[optB86b-vdW] ScAgSe₂ (P2₁2₁2₁) (remark: doubtful: it includes the strain energy of another functional's geometry): E − E(P3m1) = -20.32 meV per atom
[Stillinger-Weber (force field)] 4H-zinc(II) sulfide, P63mc before relaxation: E − E(P3m1) = 0.01 meV per atom
[WC] ordered Si₀.₅Sn₀.₅ (P6₃/mmc) (remark: doubtful: it includes the strain energy of another functional's geometry): E − E(P3m1) = 183.7 meV per atom
[MS0] CuSbF₆ (cuprous hexafluoroantimonate) (R3̄) (remark: doubtful: it includes the strain energy of another functional's geometry): E − E(P3m1) = 1.73 meV per atom
[SevenNet-l3i5 (machine-learned potential)] CdS (cadmium(II) sulfide) (P6₃mc), P63mc before relaxation: E − E(P3m1) = 1.48 meV per atom
[PBEsol] PbHgSe₂ (P3̄m1): E − E(P3m1) = 47.71 meV per atom